Calculated properties

## InAl2N2As (Cm)
r2SCAN meta-GGA results
a-axis length: 13.01 Å
b lattice parameter: 3.512 Å
lattice constant c: 8.523 Å

## YMn8Fe4 (Immm)
DFT (PBEsol) results
remark: doubtful
a-axis length: 4.596 Å
b lattice parameter: 8.134 Å
lattice constant c: 8.135 Å

## Hf8CN4 (R-3m), N-site S (site 2 of 2), 1 in 8
r2SCAN meta-GGA results
a-axis length: 6.479 Å
lattice constant c: 15.90 Å
average distance from the dopant site to its 6 nearest neighbors: 2.414 Å
ΔV_atom/V_atom: 2.906 %

## InGa2As3 (Pmm2), Fe substituting for Ga (site 1 of 3), 1 in 8
r2SCAN meta-GGA results
a-axis length: 4.102 Å
b lattice parameter: 12.35 Å
lattice constant c: 5.808 Å
average distance from the dopant site to its 4 nearest neighbors: 2.449 Å
ΔV_atom/V_atom: -0.159 %

## W3MoS2Se6 (Cm)
r²SCAN+D3(BJ) results
a-axis length: 6.523 Å
b lattice parameter: 25.92 Å
lattice constant c: 3.264 Å

## Hf2ZrC2N (P3m1), Hf-site Nb (next to 3 C and 3 N), 1 in 8
r2SCAN meta-GGA results
a-axis length: 3.264 Å
lattice constant c: 7.993 Å
average distance from the dopant site to its 6 nearest neighbors: 2.274 Å
ΔV_atom/V_atom: -0.797 %

## Fr2CdSe2 (Ibam), Cd-site Hg, 1 in 6
r2SCAN meta-GGA results
a-axis length: 7.734 Å
b lattice parameter: 14.87 Å
lattice constant c: 7.097 Å
average distance from the dopant site to its 4 nearest neighbors: 2.733 Å
ΔV_atom/V_atom: 0.265 %

## Ti2FeIr2PdAl2 (P-4m2), Ag substituting for Ir (8-fold site), 1 in 8
r2SCAN meta-GGA results
a-axis length: 4.273 Å
lattice constant c: 6.193 Å
average distance from the dopant site to its 8 nearest neighbors: 2.654 Å
ΔV_atom/V_atom: 1.031 %

## LuCd8S9 (R3m), far pair
r2SCAN meta-GGA results
a-axis length: 12.63 Å
lattice constant c: 20.50 Å
shortest Lu–Lu distance: 6.797 Å

## Li12Cu3SeBr14 (Cm)
r2SCAN meta-GGA results
a-axis length: 7.047 Å
b lattice parameter: 12.21 Å
lattice constant c: 17.06 Å

## Ga4P2AsSb (Pm), As-site Si, 1 in 4
r2SCAN meta-GGA results
a-axis length: 6.921 Å
b lattice parameter: 3.986 Å
lattice constant c: 7.000 Å
average distance from the dopant site to its 4 nearest neighbors: 2.386 Å
ΔV_atom/V_atom: -0.481 %

## BaPdZn2 (Cmcm), Pd-site Ag, 1 in 8
r2SCAN meta-GGA results
a-axis length: 4.201 Å
b lattice parameter: 11.63 Å
lattice constant c: 7.731 Å
average distance from the dopant site to its 6 nearest neighbors: 2.667 Å
ΔV_atom/V_atom: 0.793 %

## MgAu7Al2 (Fmmm), Zn substituting for Au (11-fold site), 1 in 21
DFT (PBEsol) results
a-axis length: 6.039 Å
b lattice parameter: 6.044 Å
lattice constant c: 19.25 Å
average distance from the dopant site to its 11 nearest neighbors: 2.849 Å
ΔV_atom/V_atom: -0.220 %

## TlLaIn2Cl6 (R3)
DFT (PBEsol) results
a-axis length: 7.826 Å
mass per unit volume: 3.883 g/cm³
average nearest-neighbor distance ⟨d_NN⟩: 2.866 Å
avg. distance from In to its 6 NNs: 3.127 Å

## SnSi2Ge3 (P2_1), Sn-site Al, 1 in 4
r2SCAN meta-GGA results
a-axis length: 5.724 Å
b lattice parameter: 5.676 Å
lattice constant c: 9.003 Å
average distance from the dopant site to its 4 nearest neighbors: 2.473 Å
ΔV_atom/V_atom: -1.516 %

## Ta2W3S10 (P1), S-site Br (site 10 of 10), 1 in 20
r²SCAN+D3(BJ) results
a-axis length: 3.239 Å
b lattice parameter: 6.404 Å
lattice constant c: 14.14 Å
average distance from the dopant site to its 3 nearest neighbors: 2.588 Å
ΔV_atom/V_atom: 1.046 %